| Compound | Space group | Case | Theory | Remark | Net moment [μB/atom] |
|---|---|---|---|---|---|
| orthorhombic InPrSe$_2$ | Amm2 | - | r2SCAN | - | 0.55 |
| Cr2InB | P63/mmc | - | PBEsol | - | 0.16 |
| monoclinic BeCuF$_4$ | P2$_1$/c | - | MVS | - | 0.17 |
| MoNi3 | I4/mmm | on the lattice of MoPt3 | SCAN+rVV10 | - | 0.13 |
| CaIr2O6 | P-31m | on the lattice of BaIr2O6 | r2SCAN | - | 0.44 |
| rhombohedral CrF$_6$Ni | R-3 | at the lattice parameters of NiMoF$_6$ | r2SCAN+SOC | - | 0.00 |
| tetragonal Co$_8$NiRh | P4/m | - | HSE06 | doubtful: the cells may be in different spin or electronic states, so their differences needn't come from the stated change | 1.79 |
| VGaF3 | Pm-3m | - | AM05 | - | 0.00 |
| trigonal AgCl$_6$MnSc | P312 | - | revPBE0 | - | 0.56 |
| 2H-vanadium ditelluride | - | - | HSE06+D3(BJ) | - | 0.33 |
| tetragonal Fe$_2$Mn$_2$Ni | I4mm | - | r2SCAN | - | 2.81 |
| BaIrPdO6 | P312 | -2.4% biaxial strain in the (0001) plane | MS1 | - | 0.33 |
| monoclinic CrGaO$_8$V$_2$ | C2/m | - | B3PW91 | - | 0.25 |
| InNbCu4 | F-43m | - | PBEsol+SOC | doubtful: a missing or small moment may come from starting with too little spin, or none | 0.00 |
| NiAs-type chromium(II) selenide | P6$_3$/mmc | - | PBEsol | not the ground state | 1.66 |
| tetragonal iron monophosphide | I4$_1$md | - | TASK | - | 0.75 |
| PbRuTeO6 | P312 | +2% biaxial strain in the (0001) plane, other dimensions held | PBEsol | - | 0.22 |
| MnFeNi4Cu2N2 | I4/mmm | - | r2SCAN+rVV10 | not the ground state | 0.72 |
| hexagonal CrO$_2$Sn | P6$_3$/mmc | - | LDA (VWN) | - | 0.73 |
| orthorhombic AlCo$_3$Mn$_2$ | Cmmm | biaxially strained by +2.25% in the (100) plane | HSE06 | - | 2.11 |
| defect chalcopyrite manganese gallium selenide | - | biaxially strained by -1.2% in the (001) plane | mBJ | - | 0.71 |
| tetragonal CoCrTa$_2$ | I4/mmm | - | r2SCAN | - | 0.28 |
| trigonal S$_3$SeVW | P3m1 | biaxially strained by +0.5% in the (0001) plane | rVV10 | - | 0.14 |
| tetragonal CoCuIn$_2$ | P4/mmm | - | LDA | not the ground state | 0.14 |